orthorhombic Pb<sub>3</sub>PSb in #25 was studied in PET-OMAD-S (machine-learned potential), where its average volume per atom equals 33.6 A^3/atom. cubic MoFe<sub>2</sub>Al in #225 was studied in PET-OMat-S (machine-learned potential) (remark: not the ground state), where its lowest optical-branch frequency at the BZ center (negative for an imaginary mode) equals 176.9 cm-1. When AgInSe2 (I-42d) is measured, the formation enthalpy is -0.6265 eV/atom. CuAu-ordered AgInSe<sub>2</sub> in #115 was studied in optB88-vdW, where its ΔE<sub>f</sub> equals -0.38 eV per atom. TiTa3Co8 in P3m1 (+1.5% uniaxial strain along [0001], other dimensions held) was studied in GGA-PBEsol, where its N(E) within ~0.4 eV of E<sub>F</sub> equals 1.448 states/eV per atom, its elastic strain energy equals 3.871 meV/atom and its longitudinal stress in uniaxial tension (+) or compression (−) equals 6.709 GPa.